Computed values

When MnFe3Co2 (space group Cmmm) is calculated with vdW-DF-cx, the D(E) averaged from about 0.2 eV below to about 0.2 eV above EF is 0.801 states/eV per atom, the DOS spin polarization near EF is 45.08 % and the highest spin magnetic moment among all atomic sites is 2.601 μ_B.

We ran GGA-PBEsol on a slab cut parallel to the (10-10) plane of Al6Ga2Fe (~12 Å thick, indexed on the ordered crystal's axes, outermost Al replaced by Tl) and found that its D(E) averaged from about 0.2 eV below to about 0.2 eV above EF is 0.401 states/eV per atom, its DOS spin polarization near EF is -1.26 % and its highest spin magnetic moment among all atomic sites is 0.450 μ_B.